Computed values

Q: What does PBEsol give for hexagonal HfZrCN in No. 187 (2 + 2 superlattice)?
A: The electronic density of states near the Fermi level (within about 0.4 eV) is 0.245 states/eV per atom.

Task: estimate the LDA result for tetragonal SnSiGe₂ in No. 115.
Answer: electronic density of states near the Fermi level (within about 0.4 eV) 0.072 states/eV per atom

Q: What does PBE+SOC give for fcc iridium in No. 225?
A: The electronic density of states near the Fermi level (within about 0.4 eV) is 1.011 states/eV per atom.

Q: What does vdW-DF give for cubic palladium in No. 225 (remark: doubtful)?
A: The electronic density of states near the Fermi level (within about 0.4 eV) is 1.722 states/eV per atom.

Q: What does LDA give for tetragonal In₂MnNi in No. 123?
A: The electronic density of states near the Fermi level (within about 0.4 eV) is 0.587 states/eV per atom, the spin polarisation in the vicinity of the Fermi level is -24.77 % and the highest spin moment of any atom is 3.546 μ_B.

Task: estimate the r2SCAN result for monoclinic NbCr₂RuCN in No. 6 (2 + 2 superlattice) (remark: doubtful: a missing or small moment may come from starting with too little spin, or none).
Answer: electronic density of states near the Fermi level (within about 0.4 eV) 0.620 states/eV per atom

Q: What does PBE give for TaNbC2 in Pmm2?
A: The electronic density of states near the Fermi level (within about 0.4 eV) is 0.756 states/eV per atom.

Task: estimate the r2SCAN result for trigonal Ru₂Cu in No. 164.
Answer: electronic density of states near the Fermi level (within about 0.4 eV) 0.992 states/eV per atom

Task: estimate the PBE+D3(BJ) result for orthorhombic KInOSe in No. 25.
Answer: electronic density of states near the Fermi level (within about 0.4 eV) 0.126 states/eV per atom

Task: estimate the PBEsol result for orthorhombic TaNb₃BiAsP₂ in No. 25 (1 + 1 superlattice).
Answer: electronic density of states near the Fermi level (within about 0.4 eV) 0.384 states/eV per atom

Task: estimate the PBE result for trigonal BaSrPt₂AsP in No. 164 (2 + 2 superlattice).
Answer: electronic density of states near the Fermi level (within about 0.4 eV) 0.552 states/eV per atom

Task: estimate the PBE result for WTiO4 in Cmmm.
Answer: electronic density of states near the Fermi level (within about 0.4 eV) 0.568 states/eV per atom

Task: estimate the PBE result for monoclinic Ag₂InSn in No. 13 (4 + 4 superlattice).
Answer: electronic density of states near the Fermi level (within about 0.4 eV) 0.333 states/eV per atom

Q: What does r2SCAN give for rhombohedral trinickel disulphide in No. 155?
A: The electronic density of states near the Fermi level (within about 0.4 eV) is 0.434 states/eV per atom.

Q: What does LDA give for hexagonal HfNbC₂ in No. 187?
A: The electronic density of states near the Fermi level (within about 0.4 eV) is 0.283 states/eV per atom.

Q: What does PBE give for hexagonal MoWN₂ in No. 187 (4 + 4 superlattice)?
A: The electronic density of states near the Fermi level (within about 0.4 eV) is 0.460 states/eV per atom.

Task: estimate the RPBE result for EuCd2Sb2 in P-3m1 (remark: doubtful).
Answer: electronic density of states near the Fermi level (within about 0.4 eV) 0.065 states/eV per atom and spin polarisation in the vicinity of the Fermi level 34.97 %

Q: What does PBEsol give for trigonal HfZr in No. 164 (2 + 2 superlattice)?
A: The electronic density of states near the Fermi level (within about 0.4 eV) is 1.021 states/eV per atom.

Task: estimate the AM05 result for orthorhombic La₂Pt₂SiGe in No. 44 (1 + 1 superlattice).
Answer: electronic density of states near the Fermi level (within about 0.4 eV) 0.658 states/eV per atom

Q: What does r2SCAN give for rock-salt hafnium(III) nitride?
A: The electronic density of states near the Fermi level (within about 0.4 eV) is 0.296 states/eV per atom.

Task: estimate the r2SCAN result for hexagonal Cu₃Sn in No. 194.
Answer: electronic density of states near the Fermi level (within about 0.4 eV) 0.257 states/eV per atom

Q: What does PBE give for α-calcium metal?
A: The electronic density of states near the Fermi level (within about 0.4 eV) is 1.181 states/eV per atom.

Q: What does PBE give for Ni4SbPAs2 in Pmm2 (2 + 2 superlattice)?
A: The electronic density of states near the Fermi level (within about 0.4 eV) is 0.546 states/eV per atom.

Q: What does vdW-DF-cx give for TaTiNb2C2 in P3m1 (1 + 1 superlattice)?
A: The electronic density of states near the Fermi level (within about 0.4 eV) is 0.602 states/eV per atom.

Q: What does r2SCAN give for cubic HfZrV₄ in No. 216 (1 + 1 superlattice)?
A: The electronic density of states near the Fermi level (within about 0.4 eV) is 2.000 states/eV per atom.

Q: What does PBE give for tetragonal Al₂AsP in No. 123 (1 + 1 superlattice)?
A: The electronic density of states near the Fermi level (within about 0.4 eV) is 0.344 states/eV per atom.

Task: estimate the r2SCAN result for orthorhombic CrMoNi₆ in No. 25 (1 + 1 superlattice).
Answer: electronic density of states near the Fermi level (within about 0.4 eV) 1.000 states/eV per atom, spin polarisation in the vicinity of the Fermi level 20.45 % and highest spin moment of any atom 2.793 μ_B

Task: estimate the RPBE result for tetragonal TaAg in No. 129.
Answer: electronic density of states near the Fermi level (within about 0.4 eV) 0.788 states/eV per atom

Task: estimate the vdW-DF result for IrPd in P4/mmm (1 + 1 superlattice).
Answer: electronic density of states near the Fermi level (within about 0.4 eV) 1.472 states/eV per atom, unscreened plasma energy averaged over polarisation directions 7.129 eV, intraband plasma frequency ω_p (E ∥ ab) 7.263 eV, ħω_p,c 6.853 eV, mean ρ_0 × λ over crystal directions 5.228 10⁻¹⁶ Ω m² and ρλ perpendicular to the c-axis 5.257 10⁻¹⁶ Ω m²

Q: What does PBE+D3(BJ) give for trigonal ZrSnS₂SeTe in No. 156 (1 + 1 superlattice)?
A: The electronic density of states near the Fermi level (within about 0.4 eV) is 0.155 states/eV per atom.

Q: What does r2SCAN give for hexagonal WCrN₂ in No. 194?
A: The electronic density of states near the Fermi level (within about 0.4 eV) is 0.567 states/eV per atom.

Q: What does r2SCAN give for Hf2MoWN4 in P-6m2 (1 + 1 superlattice)?
A: The electronic density of states near the Fermi level (within about 0.4 eV) is 0.429 states/eV per atom.